Simulation summary

Pa3TeBr7 (P3m1) by r2SCAN+rVV10 -> saturation magnetization 0.19 T
HfNTe (Pmmn) by r2SCAN+rVV10 -> volume-normalised absorption cross-section of a small spherical particle in water over 400–700 nm 18 μm²/μm³, volume-normalised absorption cross-section of a small spherical particle in water over 700–1350 nm 11 μm²/μm³
CuZnSe2 (Pmn21) by r2SCAN -> V_zz(Cu) -1.16 ×10²¹ V/m², quadrupole asymmetry parameter for copper 0.54, magnitude of C_Q(Cu) 6.16 MHz, position of the highest-frequency peak in the copper NQR spectrum 3.23 MHz, V_zz(Zn) -0.31 ×10²¹ V/m², quadrupole asymmetry parameter for zinc 0.37
KFe2Br8 (C2/m) by HSE06 -> calculated E_g 1.42 eV
CsLiCeBr6 (P-31c) by r2SCAN+rVV10 -> formation energy -1.82 eV per atom
Rb2K3IrO6 (C2/m) by r2SCAN -> elastic tensor component C44 9.9 GPa, elastic tensor component C55 27.4 GPa, elastic tensor component C66 18.5 GPa, elastic tensor component C15 9.0 GPa, elastic tensor component C25 -3.8 GPa, elastic tensor component C35 -2.3 GPa
Hf2TiNiCu2Al3 (Amm2) by r2SCAN -> shear elastic modulus 81.1 GPa, Young's modulus E 205 GPa, Poisson's coefficient ν 0.26, ρ 8.07 g/cc, bulk modulus 145 GPa, universal anisotropy index A^U 0.69
Ca2Pt4AlGe3 (P-4m2) by r2SCAN -> real dielectric function ε_1(633 nm) -10, imaginary part of the relative permittivity at 633 nm 13
Tl3PrY2Te6 (C2/m) by r2SCAN+rVV10 -> formation energy -1.25 eV per atom
SrPt4As6 (C2/c) by r2SCAN + SOC -> magnitude of the valence-band spin splitting 0.00 meV, valence-band spin-splitting coefficient α 0.00 eV Å, magnitude of the conduction-band spin splitting 0.00 meV, conduction-band spin-splitting coefficient α 0.00 eV Å
CsV2TeO8 (P-3) by r2SCAN -> λ_dip (reflectance) 620 nm, dip reflectance 2 %
La4Ga3Ge (Pmm2) by r2SCAN -> shear elastic modulus 31.4 GPa, Young's modulus E 78.6 GPa, Poisson's coefficient ν 0.25, ρ 6.24 g/cc, bulk modulus 52.9 GPa, universal anisotropy index A^U 0.44